Calculations on monoclinic Pd2Ba3Sb4 [C2/m] with r2SCAN+rVV10 yield an EFG tensor eigenvalue Vzz for Pd of 4.38 ×10²¹ V/m², a η of the EFG at Pd of 1, a magnitude of e²qQ/h at the Pd site of 69.9 MHz and a max. NQR freq. (Pd) of 18.5 MHz. With r2SCAN+rVV10, we obtain for tetragonal AuCs5I4 [I4/m] an EFG tensor eigenvalue Vzz for I of 0.90 ×10²¹ V/m², a η of the EFG at I of 0.36, a magnitude of e²qQ/h at the I site of 14.9 MHz and a max. NQR freq. (I) of 4.36 MHz. Calculations on DyAl2 [Fd-3m] with r²SCAN yield an EFG tensor eigenvalue Vzz for Dy of 0.00 ×10²¹ V/m², an EFG tensor eigenvalue Vzz for Al of 1.17 ×10²¹ V/m², a η of the EFG at Al of 0.00, a magnitude of e²qQ/h at the Al site of 4.15 MHz and a max. NQR freq. (Al) of 1.24 MHz. Calculations on hexagonal Zn3Ag2La [P6/mmm] with r²SCAN yield an EFG tensor eigenvalue Vzz for La of 4.18 ×10²¹ V/m², a η of the EFG at La of 0.00, a magnitude of e²qQ/h at the La site of 20.8 MHz, a max. NQR freq. (La) of 4.46 MHz, an EFG tensor eigenvalue Vzz for Ag of -7.60 ×10²¹ V/m² and a η of the EFG at Ag of 0.00. Calculations on triclinic C6H15BaO13P3 [P-1] with r2SCAN+rVV10 yield an EFG tensor eigenvalue Vzz for Ba of 4.98 ×10²¹ V/m², a η of the EFG at Ba of 0.99, a magnitude of e²qQ/h at the Ba site of 28.4 MHz and a max. NQR freq. (Ba) of 16.3 MHz. With r2SCAN+U, we obtain for orthorhombic MoGaMgO4 [Imma] an EFG tensor eigenvalue Vzz for Mg of 0.91 ×10²¹ V/m², a η of the EFG at Mg of 0.21, a magnitude of e²qQ/h at the Mg site of 4.40 MHz, a max. NQR freq. (Mg) of 1.31 MHz, an EFG tensor eigenvalue Vzz for Ga of 2.01 ×10²¹ V/m² and a η of the EFG at Ga of 0.06. With r²SCAN, we obtain for monoclinic barium metatantalate (BaTa2O6) [C2/m] an EFG tensor eigenvalue Vzz for Ba of -9.74 ×10²¹ V/m², a η of the EFG at Ba of 0.80, a magnitude of e²qQ/h at the Ba site of 55.6 MHz, a max. NQR freq. (Ba) of 30.6 MHz, an EFG tensor eigenvalue Vzz for Ta of -13.7 ×10²¹ V/m² and a η of the EFG at Ta of 0.93. With r²SCAN, we obtain for tetragonal FeWV [P4/nmm] an EFG tensor eigenvalue Vzz for Fe of -2.91 ×10²¹ V/m² and a η of the EFG at Fe of 0.00. Calculations on monoclinic Pd2Ni2Ti2ZrAs4 [Pm] with r²SCAN yield an EFG tensor eigenvalue Vzz for Zr of -4.99 ×10²¹ V/m², a η of the EFG at Zr of 0.76, a magnitude of e²qQ/h at the Zr site of 21.2 MHz and a max. NQR freq. (Zr) of 5.84 MHz. With r²SCAN, we obtain for tetragonal Au4Mg4Ba5 [I4/m] an EFG tensor eigenvalue Vzz for Mg of 0.80 ×10²¹ V/m², a η of the EFG at Mg of 0.66, a magnitude of e²qQ/h at the Mg site of 3.87 MHz and a max. NQR freq. (Mg) of 1.08 MHz. Calculations on orthorhombic AgLaSrTe3 [Pnma] with r2SCAN+rVV10 yield an EFG tensor eigenvalue Vzz for La of 2.02 ×10²¹ V/m², a η of the EFG at La of 0.09, a magnitude of e²qQ/h at the La site of 10.1 MHz and a max. NQR freq. (La) of 2.16 MHz. With r²SCAN, we obtain for orthorhombic PtZr2N [Cmcm] an EFG tensor eigenvalue Vzz for N of 0.60 ×10²¹ V/m², a η of the EFG at N of 0.30, a magnitude of e²qQ/h at the N site of 0.297 MHz and a max. NQR freq. (N) of 0.245 MHz. With r²SCAN, we obtain for tetragonal Al4GaCu [I41/amd] an EFG tensor eigenvalue Vzz for Cu of 0.16 ×10²¹ V/m², a η of the EFG at Cu of 0.00, a magnitude of e²qQ/h at the Cu site of 0.860 MHz, a max. NQR freq. (Cu) of 0.430 MHz, an EFG tensor eigenvalue Vzz for Ga of -0.17 ×10²¹ V/m² and a η of the EFG at Ga of 0.00. With r2SCAN+U, we obtain for triclinic CoCaP2O7 [P-1] an EFG tensor eigenvalue Vzz for Ca of 3.52 ×10²¹ V/m², a η of the EFG at Ca of 0.34, a magnitude of e²qQ/h at the Ca site of 3.47 MHz, a max. NQR freq. (Ca) of 0.736 MHz, an EFG tensor eigenvalue Vzz for Co of 8.85 ×10²¹ V/m² and a η of the EFG at Co of 0.51. Calculations on δ-GeS2 [I41/acd] with r2SCAN+rVV10 yield an EFG tensor eigenvalue Vzz for Ge of 1.12 ×10²¹ V/m², a η of the EFG at Ge of 0.69, a magnitude of e²qQ/h at the Ge site of 5.33 MHz and a max. NQR freq. (Ge) of 0.853 MHz. Calculations on orthorhombic Sc4NSe3 [Cmmm] with r²SCAN yield an EFG tensor eigenvalue Vzz for N of -1.34 ×10²¹ V/m², a η of the EFG at N of 0.46, a magnitude of e²qQ/h at the N site of 0.664 MHz and a max. NQR freq. (N) of 0.575 MHz. With r2SCAN+rVV10, we obtain for orthorhombic LuLiCs2As2 [Ibam] an EFG tensor eigenvalue Vzz for Cs of -3.16 ×10²¹ V/m², a η of the EFG at Cs of 0.16, a magnitude of e²qQ/h at the Cs site of 0.262 MHz, a max. NQR freq. (Cs) of 0.056 MHz, an EFG tensor eigenvalue Vzz for Li of 0.097 ×10²¹ V/m² and a η of the EFG at Li of 0.39. Calculations on monoclinic AuCuRb2S2 [C2/m] with r2SCAN+rVV10 yield an EFG tensor eigenvalue Vzz for Rb of 1.35 ×10²¹ V/m², a η of the EFG at Rb of 0.39, a magnitude of e²qQ/h at the Rb site of 4.36 MHz, a max. NQR freq. (Rb) of 2.23 MHz, an EFG tensor eigenvalue Vzz for Cu of -8.22 ×10²¹ V/m² and a η of the EFG at Cu of 0.29. With r2SCAN+U, we obtain for rhombohedral Pu3NaK2O12 [R-3m] an EFG tensor eigenvalue Vzz for K of 0.153 ×10²¹ V/m², a η of the EFG at K of 0.01, a magnitude of e²qQ/h at the K site of 0.222 MHz, a max. NQR freq. (K) of 0.111 MHz, an EFG tensor eigenvalue Vzz for Na of 0.098 ×10²¹ V/m² and a η of the EFG at Na of 0.00. Calculations on monoclinic ZnZr4Sc [C2/c] with r²SCAN yield an EFG tensor eigenvalue Vzz for Sc of -3.47 ×10²¹ V/m², a η of the EFG at Sc of 0.59, a magnitude of e²qQ/h at the Sc site of 18.5 MHz, a max. NQR freq. (Sc) of 3.81 MHz, an EFG tensor eigenvalue Vzz for Zn of -4.64 ×10²¹ V/m² and a η of the EFG at Zn of 0.83. Calculations on rhombohedral Bi3SnAu3 [R-3] with r2SCAN+rVV10 yield an EFG tensor eigenvalue Vzz for Sn of 4.46 ×10²¹ V/m², a η of the EFG at Sn of 0.00, an EFG tensor eigenvalue Vzz for Bi of -18.1 ×10²¹ V/m², a η of the EFG at Bi of 0.92, a magnitude of e²qQ/h at the Bi site of 185 MHz and a max. NQR freq. (Bi) of 28.6 MHz. With r²SCAN, we obtain for Sr3Ni2 [Cmmm] an EFG tensor eigenvalue Vzz for Ni of 2.39 ×10²¹ V/m², a η of the EFG at Ni of 0.74, a magnitude of e²qQ/h at the Ni site of 9.36 MHz and a max. NQR freq. (Ni) of 5.09 MHz. Calculations on tetragonal Sn4Pd15Ta [P4/mmm] with r²SCAN yield an EFG tensor eigenvalue Vzz for Ta of 1.62 ×10²¹ V/m², a η of the EFG at Ta of 0.00, a magnitude of e²qQ/h at the Ta site of 124 MHz and a max. NQR freq. (Ta) of 26.6 MHz. Calculations on cubic Pt2Co2O7 [Fd-3m] with r2SCAN+U yield an EFG tensor eigenvalue Vzz for Co of -3.27 ×10²¹ V/m², a η of the EFG at Co of 0.00, a magnitude of e²qQ/h at the Co site of 33.3 MHz and a max. NQR freq. (Co) of 7.13 MHz.